Computed values

Compound  System  Method  Remark  Minimum segregation energy over all sites, referenced to an interstitial site in bulk RuAl (negative = attractive) [eV]
interstitial O at the Σ3 (111)[1-10] symmetric tilt grain boundary in CsCl-type RuAl  one solute atom per 0.62 nm²  DFT (r2SCAN)  not checked against measurements  -0.62